{"compound": "monoclinic copper germanium telluride", "space_group": "Cc, monoclinic", "system": "substitutional Pb impurity at the Ge site, on 1 of 6 sublattice sites", "method": "r²SCAN", "density of states within about 0.4 eV of the Fermi energy [states/eV per atom]": 0.252}
{"compound": "tetragonal Hf5RhSb2", "space_group": "I4/mcm, tetragonal", "method": "GAM", "density of states within about 0.4 eV of the Fermi energy [states/eV per atom]": 0.973}